Q: What does DFT (LDA) give for AuGa (Pnma, orthorhombic)?
A: The elastic shear modulus is 31 GPa and the modulus of elasticity is 86 GPa.

Q: What does r²SCAN+rVV10 give for SeSiY2 (I41/amd, tetragonal)?
A: The elastic shear modulus is 51 GPa and the modulus of elasticity is 126 GPa.

Task: estimate the DFT-r2SCAN result for Al3Ge3Y (R-3, rhombohedral).
Answer: elastic shear modulus 45 GPa and modulus of elasticity 109 GPa

Task: estimate the DFT-r2SCAN result for O8SiZr3 (I-42m, tetragonal).
Answer: elastic shear modulus 40 GPa and modulus of elasticity 114 GPa